Simulation summary

At the HSE06 level, $\mathrm{V_{Ga}}^{0}$ in orthorhombic Nb$_3$GaC (space group Cmcm, no. 63) (30-site supercell, all Δμ = 0 relative to the elemental phases) (remark: doubtful: it includes the strain energy of another functional's geometry) shows an E$_f$ of 3.45 eV.

At the HSE06 level, $\mathrm{Si_{i}}^{0}$ in tetragonal KAlSiO$_4$ (space group I-4, no. 82) (28-site supercell, all Δμ = 0 relative to the elemental phases) (remark: doubtful: it includes the strain energy of another functional's geometry) shows an E$_f$ of 4.71 eV.

At the HSE06 level, $\mathrm{V_{Ti}}^{0}$ in monoclinic WTiO$_4$ (space group P2$_1$, no. 4) (24-site supercell, all Δμ = 0 relative to the elemental phases) (remark: doubtful: it includes the strain energy of another functional's geometry) shows an E$_f$ of 4.40 eV.

At the PBEsol level, $\mathrm{Kr_{i}}^{0}$ in trigonal Cs$_2$PdTeO$_6$ (space group P-3m1, no. 164) (30-site supercell, all Δμ = 0 relative to the elemental phases) shows an E$_f$ of 2.03 eV.

According to vdW-DF-C09, $\mathrm{V_{Zn}}^{0}$ (site 2 of 5) in orthorhombic CdZn$_7$Se$_2$Te$_6$ (space group Pmm2, no. 25) (32-site supercell, all Δμ = 0 relative to the elemental phases) (remark: doubtful: it includes the strain energy of another functional's geometry) has an E$_f$ of 1.76 eV.

According to r2SCAN, a neutral In interstitial in Y4InSnC2 (space group P-6m2) (32-atom cell, from the pure elements) (remark: doubtful: a reported test of magnetic order or of stability may not show what is said of it) has an E$_f$ of -0.77 eV.

At the MACE-MPA-0 (machine-learned potential) level, a neutral Li vacancy (site 2 of 2) in Li2MgGeTe4 (space group I-4) (32-atom cell, from the pure elements) shows an E$_f$ of 2.22 eV.

At the AM05 level, $\mathrm{S_{Se}}^{0}$ (site 5 of 5) in trigonal Be$_2$Zn$_4$SSe$_5$ (space group P3m1, no. 156) (48-site supercell, all Δμ = 0 relative to the elemental phases) (remark: doubtful: it includes the strain energy of another functional's geometry) shows an E$_f$ of -0.02 eV.

According to r2SCAN, $\mathrm{V_{Co}}^{0}$ in tetragonal Ta$_4$IrCo (space group P4/mcc, no. 124) (24-site supercell, all Δμ = 0 relative to the elemental phases) has an E$_f$ of 2.82 eV.

At the PET-OMAD-S (machine-learned potential) level, $\mathrm{H_{i}}^{0}$ in orthorhombic RuNiAl$_{12}$ (space group Amm2, no. 38) (28-site supercell, all Δμ = 0 relative to the elemental phases) shows an E$_f$ of 0.57 eV.

At the PBEsol+D3(BJ) level, $\mathrm{Br_{Cl}}^{0}$ in tetragonal SrClBr (space group P4/nmm, no. 129) (24-site supercell, all Δμ = 0 relative to the elemental phases) (remark: doubtful: it includes the strain energy of another functional's geometry) shows an E$_f$ of 0.27 eV.

According to r2SCAN, $\mathrm{V_{Cu}}^{0}$ (site 1 of 2) in hexagonal MgCu$_2$ (space group P6$_3$/mmc, no. 194) (supercell size: 36 atoms, chemical potential limit: Cu-rich) has an E$_f$ of 1.02 eV.

At the PBEsol level, a neutral Sn vacancy in Ba3SnN (space group P63/mmc) (30-atom cell, from the pure elements) shows an E$_f$ of 0.88 eV.

At the MACE-MPA-0 (machine-learned potential) level, a neutral La vacancy (site 1 of 2) in La8Ge5As (space group I-4) (28-atom cell, from the pure elements) shows an E$_f$ of 2.59 eV.

According to HSE06, a neutral Ga-on-B antisite in LaNi3GaB (space group P-31m) (36-atom cell, from the pure elements) (remark: doubtful: it includes the strain energy of another functional's geometry) has an E$_f$ of 0.98 eV.

According to PBEsol, $\mathrm{V_{Mg}}^{0}$ in tetragonal CaMg$_4$Au$_2$ (space group P4$_2$/mnm, no. 136) (28-site supercell, all Δμ = 0 relative to the elemental phases) has an E$_f$ of 1.29 eV.

According to vdW-DF-C09, $\mathrm{Ga_{i}}^{0}$ in monoclinic In$_2$Ga$_3$As$_5$ (space group Cm, no. 8) (30-site supercell, all Δμ = 0 relative to the elemental phases) (remark: doubtful: it includes the strain energy of another functional's geometry) has an E$_f$ of 2.44 eV.

At the r2SCAN level, $\mathrm{Se_{Zr}}^{0}$ in trigonal Hf$_2$ZrSe$_2$Te$_4$ (space group P3m1, no. 156) (36-site supercell, all Δμ = 0 relative to the elemental phases) (remark: doubtful: it includes the strain energy of another functional's geometry) shows an E$_f$ of 4.50 eV.

At the r2SCAN level, $\mathrm{V_{Na}}^{0}$ in rhombohedral RbNa$_2$Cu$_3$P$_2$ (space group R-3m, no. 166) (32-site supercell, all Δμ = 0 relative to the elemental phases) shows an E$_f$ of 1.67 eV.

At the HSE06 level, $\mathrm{Y_{Mg}}^{0}$ in hexagonal MgY$_2$N (space group P6$_3$/mmc, no. 194) (32-site supercell, all Δμ = 0 relative to the elemental phases) (remark: doubtful: it includes the strain energy of another functional's geometry) shows an E$_f$ of -0.03 eV.

At the TM level, $\mathrm{V_{Au}}^{0}$ (4-fold site) in rhombohedral Au$_4$GeP$_{10}$ (space group R3m, no. 160) (30-site supercell, all Δμ = 0 relative to the elemental phases) (remark: doubtful: it includes the strain energy of another functional's geometry) shows an E$_f$ of 0.63 eV.

At the r2SCAN level, $\mathrm{Sc_{i}}^{0}$ in tetragonal Sc$_8$InS$_4$ (space group I4/m, no. 87) (26-site supercell, all Δμ = 0 relative to the elemental phases) shows an E$_f$ of 3.01 eV.

According to MS-B86bl, $\mathrm{V_{Zr}}^{0}$ in hexagonal Zr$_2$Fe$_3$Ge (space group P6$_3$/mmc, no. 194) (36-site supercell, all Δμ = 0 relative to the elemental phases) (remark: doubtful: it includes the strain energy of another functional's geometry) has an E$_f$ of 3.05 eV.

According to r²SCAN+rVV10, a neutral As vacancy in Cs4AsI (space group R-3m) (24-atom cell, from the pure elements) has an E$_f$ of 2.25 eV.

According to SCAN+rVV10, $\mathrm{As_{Ga}}^{0}$ (site 2 of 7) in monoclinic Ga$_7$As$_5$Sb$_2$ (space group Cm, no. 8) (42-site supercell, all Δμ = 0 relative to the elemental phases) (remark: doubtful: it includes the strain energy of another functional's geometry) has an E$_f$ of 2.04 eV.

At the PBEsol level, $\mathrm{V_{Ti}}^{0}$ (site 2 of 4) in trigonal Ti$_2$CuAl (space group P3m1, no. 156) (32-site supercell, all Δμ = 0 relative to the elemental phases) shows an E$_f$ of 1.69 eV.

According to HSE06, $\mathrm{V_{Se}}^{0}$ (site 1 of 2) in triclinic Cu$_2$ZnSiSSe$_3$ (space group P1, no. 1) (40-site supercell, all Δμ = 0 relative to the elemental phases) (remark: doubtful: it includes the strain energy of another functional's geometry) has an E$_f$ of 3.11 eV.

At the rSCAN level, $\mathrm{V_{Ti}}^{0}$ in cubic Ti$_4$As$_3$ (space group I-43d, no. 220) (supercell size: 28 atoms, chemical potential limit: As-rich) (remark: doubtful: it includes the strain energy of another functional's geometry) shows an E$_f$ of -0.32 eV.

According to r2SCAN, a neutral Al interstitial in Ga6AlPAs6 (space group R3m) (42-atom cell, from the pure elements) has an E$_f$ of 3.84 eV.

According to r2SCAN, $\mathrm{Pb_{Se}}^{0}$ (next to 4 Pb and 2 Sn) in triclinic Pb$_5$Sn$_2$Se$_7$ (space group P-1, no. 2) (28-site supercell, all Δμ = 0 relative to the elemental phases) (remark: doubtful: it includes the strain energy of another functional's geometry) has an E$_f$ of 2.80 eV.

At the LDA level, $\mathrm{V_{In}}^{0}$ (site 2 of 2) in trigonal Sc$_3$In$_2$Al$_3$N$_8$ (space group P3m1, no. 156) (48-site supercell, all Δμ = 0 relative to the elemental phases) (remark: doubtful: it includes the strain energy of another functional's geometry) shows an E$_f$ of 6.69 eV.

According to r2SCAN, $\mathrm{V_{Se}}^{0}$ (site 2 of 5) in a sheet of NbMo$_4$SSe$_9$ (30-site supercell, all Δμ = 0 relative to the elemental phases) has an E$_f$ of 2.85 eV.